Calculated properties

GaSb in P4_2/mnm; HSE06; optical permittivity ε_opt: 12.3; n: 3.51; optical birefringence: 0.153; sub-bandgap reflectance: 0.310; electronic polarisability: 11.3 Å³ per formula unit; vs measured: GaSb (F-43m): electronic permittivity = 14.4 (optical dielectric constant), refractive index = 3.74 (extrapolated to infinite wavelength)
SnSrSiO5 in C2/c, conduction-band electrons; r2SCAN + SOC; 900 K Seebeck coefficient when doped to 1e+18 carriers per cubic centimeter: -531 μV/K; 900 K Seebeck coefficient when doped to 1e+19 carriers per cubic centimeter: -335 μV/K; 900 K Seebeck coefficient when doped to 1e+20 carriers per cubic centimeter: -154 μV/K
KSmF4 in Pnma, at 600 K; r2SCAN; cutoff frequency for 50% of the phonon heat transport: 55 cm-1; cutoff frequency for 90% of the phonon heat transport: 147 cm-1
EuCsAsS3 in P2_1/c; r2SCAN+rVV10; phonon cutoff frequency: 381 cm-1; highest LO phonon frequency at Γ: 380 cm-1; mean vibrational frequency: 154 cm-1; Debye temperature θD from the average phonon frequency: 295 K; largest gap in the phonon spectrum: 68 cm-1; zero-point vibrational energy (ZPVE): 28.6 meV per atom